First-principles data

[DFT (PBEsol)] ZnMgSSe (space group P3m1) (remark: without LO-TO splitting): highest Γ-point phonon frequency = 346 cm-1
[DFT (PBEsol)] ReTa (space group Cmmm), uniaxial strain ε = +1% along [010] (remark: without LO-TO splitting): highest Γ-point phonon frequency = 207 cm-1
[DFT (PBEsol)] Sr2ZrTiO6 (space group Fm-3m), on the lattice of Ba2ZrTiO6 (remark: without LO-TO splitting): highest Γ-point phonon frequency = 786 cm-1
[DFT (PBEsol)] MoTi3Si4 (space group Pmmm), biaxial ε_∥ = -1.5%, (010) plane (remark: without LO-TO splitting): highest Γ-point phonon frequency = 434 cm-1
[SevenNet-0 (machine-learned potential)] ScBN2 (space group R-3m) (remark: without LO-TO splitting): highest Γ-point phonon frequency = 946 cm-1
[DFT-LDA] Li2AgSn (space group F-43m) (remark: without LO-TO splitting): highest Γ-point phonon frequency = 352 cm-1
[PET-OMat-S (machine-learned potential)] Cd2ZnCaF8 (space group Immm) (remark: without LO-TO splitting): highest Γ-point phonon frequency = 445 cm-1
[rev-vdW-DF2] Sn2CGe (space group P-4m2), at 6 GPa (remark: without LO-TO splitting): highest Γ-point phonon frequency = 504 cm-1
[PET-MAD-S 1.6 (machine-learned potential)] Cd2HgS2Se (space group P3m1) (remark: without LO-TO splitting): highest Γ-point phonon frequency = 286 cm-1
[DFT (PBEsol)] MoS2, two-dimensional (2D) nanosheet, uniaxial strain of -1.6% in the sheet plane, transverse to the shortest primitive vector (remark: without LO-TO splitting): highest Γ-point phonon frequency = 474 cm-1
[SevenNet-l3i5+D3(BJ) (machine-learned potential)] InTe (space group P-6m2), on the lattice of InSe (remark: without LO-TO splitting): highest Γ-point phonon frequency = 226 cm-1
[CHGNet 0.3.0+D3(BJ) (machine-learned potential)] CdI2-type MgI2 (space group P-3m1) (remark: without LO-TO splitting): highest Γ-point phonon frequency = 165 cm-1
[PET-MAD-S 1.6 (machine-learned potential)] Pb2Mg2As3P (space group R3m) (remark: without LO-TO splitting): highest Γ-point phonon frequency = 342 cm-1
[PET-OMAD-S (machine-learned potential)] TiTaCSi (space group R3m) (remark: without LO-TO splitting): highest Γ-point phonon frequency = 689 cm-1
[PW91] hexagonal diamond (C) (remark: without LO-TO splitting): highest Γ-point phonon frequency = 1294 cm-1 [observed: C (diamond, Fd-3m): highest zone-centre phonon 1332 cm⁻¹ (single crystal, T2g, Raman)]
[MACE-MPA-0 (machine-learned potential)] Bi2NiFe (space group Cmmm) (remark: without LO-TO splitting): highest Γ-point phonon frequency = 171 cm-1
[MEAM (force field)] MnFe (space group P4/mmm), -4.5% biaxial strain in the (100) plane, other dimensions held (remark: without LO-TO splitting): highest Γ-point phonon frequency = 253 cm-1
[PBE+D3(BJ)] WMoS3Te (space group P3m1), -1.5% biaxial strain in the (0001) plane (remark: without LO-TO splitting): highest Γ-point phonon frequency = 459 cm-1
[PET-OMat-S (machine-learned potential)] Si2GeSn (space group P-4m2) (remark: without LO-TO splitting): highest Γ-point phonon frequency = 363 cm-1
[RPBE] cubic Laves phase Pd2Sr (space group Fd-3m) (remark: without LO-TO splitting): highest Γ-point phonon frequency = 185 cm-1
[SevenNet-0 (machine-learned potential)] Re2NbMo (space group C2/m) (remark: without LO-TO splitting): highest Γ-point phonon frequency = 203 cm-1
[PET-MAD-S 1.6 (machine-learned potential)] MoW3O12 (space group Pmm2), biaxial ε_∥ = -0.8%, (001) plane (remark: without LO-TO splitting): highest Γ-point phonon frequency = 1044 cm-1
[DFT (PBEsol)] Al2NP (space group P3m1) (remark: without LO-TO splitting): highest Γ-point phonon frequency = 644 cm-1
[DFT (PBE)] hexagonal CdSe, biaxial ε_∥ = -2.4%, (0001) plane (remark: without LO-TO splitting): highest Γ-point phonon frequency = 178 cm-1